formula; symmetry; case; method; remark; result
monoclinic hafnium dioxide; P2_1/c; Cu_Hf, net magnetization 1 μB (q = 0), 2 μB (q = -1), metastable geometry for q = 0; HISS; "the same atoms are lower as another defect; may be a broken-symmetry spin state; the spin is unsure; the host also self-traps holes; such barriers missed their lab check, and real ones can be far lower"; "classical capture barrier from the configuration-coordinate curves (hole capture at charge -1) 0.00 eV; Marcus capture barrier (hole capture at charge -1) 0.00 eV"
F/NiSi(010) (atomic adlayer, Ni/Si-terminated surface, b < a < c); -; supercell area of 1.16 nm²; RPBE//rev-vdW-DF2; "not checked against measurements; the surface itself rearranges"; mean formation energy per adsorbate (10.4 per nm², against F2(g)) -3.56 eV